1. rhombohedral Mn$_{3}$CdLi$_{2}$O$_{8}$ (R-3m), $\mathrm{Pd_{Li}}$, sublattice concentration 1/4: PBE+U net spin magnetization integrated over the cell 19 μ_B, largest on-site spin moment 3.224 μ_B
2. 2H-SiC (P63mc), (10-10) surface, 10.7 Å film, hydrogen-capped: r2SCAN meta-GGA E$_{vac}$ − E$_{CBM}$ 1.99 eV
3. trigonal Mg$_{2}$GeO$_{4}$ (magnesium orthogermanate) (P-3m1), neutral $\mathrm{Li_{i}}$, 28-atom cell, μ$_{i}$ = μ$_{i}$(pure element): DFT (PBEsol) (remark: doubtful: it includes the strain energy of another functional's geometry) defect formation energy -0.01 eV
4. tetragonal PbZnPdRu(1 1 0) (P4mm), t$_{film}$ = 9.1 Å: rev-vdW-DF2 calculated bandgap energy 0.00 eV
5. Zn2HfGeO6 (R3): DFT (PBEsol) formation enthalpy -2.18 eV per atom
6. trigonal ordered Cd$_{0.5}$Hg$_{0.5}$Se$_{0.5}$Te$_{0.5}$(11-20) (P3m1), t$_{film}$ = 6.6 Å: PET-OMat-S (machine-learned potential) surface energy per unit area 0.13 J m⁻²
7. trigonal Ni$_{2}$Pt (P-3m1), $\mathrm{Al_{Ni}}$, 12.5% Al substitution: DFT (PBEsol) lattice parameter a 2.637 Å, c-axis lattice parameter 6.186 Å, average bond length at the dopant site (12 nearest neighbors) 2.589 Å, volume change per atom 1.141 %
8. monoclinic ordered Cs$_{1.5}$K$_{0.5}$PbO$_{3}$ (Pm): SevenNet-0 (machine-learned potential) highest Γ-point phonon frequency of the simulation cell 538.6 cm-1
9. rhombohedral GaAgSbCl(11-20) (R3m), t$_{film}$ = 8.7 Å: HSE06+D3(BJ) E$_{vac}$ − E$_{CBM}$ 3.50 eV
10. trigonal ordered Al$_{0.5}$Ga$_{0.5}$N (P3m1): HSE06@PBE calculated widest DOS gap near the Fermi level E$_{F}$ 4.406 eV, calculated HOMO-LUMO energy gap ΔE$_{HL}$ 4.406 eV
11. cubic NiBe(1 1 0) (Pm-3m), t$_{film}$ = 3.7 Å: r²SCAN+rVV10 surface energy per unit area 2.83 J m⁻²
12. VNbO5 (Pmc21): DFT (PBE) conduction-band effective mass 1.16 m_e
13. tetragonal Ni$_{2}$CoFe$_{2}$ (I4/mmm): EAM (force field) bulk modulus K 150 GPa
14. delta-tungsten mononitride(11-20), t$_{film}$ = 8.5 Å: DFT-LDA DOS near E$_{F}$ (about ±0.2 eV) 0.528 states/eV per atom
15. tetragonal Ni$_{2}$CaAs$_{2}$ (I4/mmm): PW91 DOS near E$_{F}$ (about ±0.2 eV) 0.517 states/eV per atom
16. trigonal W$_{3}$TaSe$_{4}$Te$_{4}$ (P3m1), $\mathrm{Br_{Te}}$ (site 2 of 4), sublattice concentration 1/12: rVV10 DOS near E$_{F}$ (about ±0.4 eV) 0.409 states/eV per atom
17. monoclinic ordered Ge$_{0.25}$Si$_{0.75}$ (Cm): DFT (PBEsol) bulk modulus K 88 GPa
18. orthorhombic AuLa (Cmcm), neutral $\mathrm{H_{i}}$, 24-atom simulation cell, -0.5% equibiaxial strain parallel to (001): r2SCAN meta-GGA DOS near E$_{F}$ (about ±0.4 eV) 0.712 states/eV per atom
19. InP (indium monophosphide), (110)-cut slab, roughly 10 Å in thickness, outermost P sites occupied by As: AM05 E$_{vac}$ − E$_{CBM}$ 3.93 eV
20. osbornite (titanium(III) nitride), (0 0 1) surface, t$_{film}$ = 12.6 Å: SevenNet-0 (machine-learned potential) surface energy per unit area 1.40 J m⁻²
21. rhombohedral ordered Mg$_{0.5}$Zn$_{0.5}$O(11-20) (R3m), t$_{film}$ = 8.1 Å: HSE06@PBE VBM depth below vacuum 7.01 eV
22. BaTi2As2O (P4/mmm), neutral Ti-on-As antisite, 24-atom cell: DFT (PBEsol) DOS near E$_{F}$ (about ±0.4 eV) 0.763 states/eV per atom
23. greenockite (cadmium monosulfide), (10-10) surface, t$_{film}$ = 7.3 Å: DFT (PBE) calculated bandgap energy 1.59 eV [expt.: bulk CdS (P63mc): band gap 2.42 eV (bulk)]
24. trigonal GeSi$_{2}$(11-20) (P3m1), hydrogen-terminated film, 5.8 Å thick: HSEsol E$_{vac}$ − E$_{CBM}$ 3.08 eV
25. monoclinic ordered Zr$_{0.5}$Ti$_{0.5}$O$_{2}$(0 0 1) (P2/c), t$_{film}$ = 5.2 Å: rigid-ion Morse (force field) (remark: doubtful) surface energy per unit area 1.44 J m⁻²
26. cubic CdO (cadmium monoxide) (F-43m), (1 1 0) surface, t$_{film}$ = 7.2 Å: HSE06+D3(BJ) E$_{vac}$ − E$_{CBM}$ 4.80 eV
27. NiCu2 (Fm-3m), (110) surface, 11.3 Å film: HSE06 hybrid DFT calculated bandgap energy 0.00 eV
28. tetragonal Zn$_{3}$P$_{2}$S$_{8}$ (P-4n2): DFT (PBEsol) formation enthalpy -0.49 eV per atom
29. 4H-ZnS (P63mc), (11-20) surface, 3.8 Å film: RPBE calculated bandgap energy 3.61 eV [expt.: bulk ZnS (4H, P63mc): band gap 3.85 eV]
30. rhombohedral MgPbSSe (R3m): DFT (PBEsol) calculated widest DOS gap near the Fermi level E$_{F}$ 0.668 eV, calculated HOMO-LUMO energy gap ΔE$_{HL}$ 0.668 eV
31. monoclinic Sn$_{2}$AsPCl$_{2}$ (Pm): PET-OMat-S+D3(BJ) (machine-learned potential) cell volume per atom 29.2 A^3/atom
32. γ-tellurium(IV) oxide(0 0 1), t$_{film}$ = 8.8 Å: DFT (PBE) surface energy per unit area 0.43 J m⁻²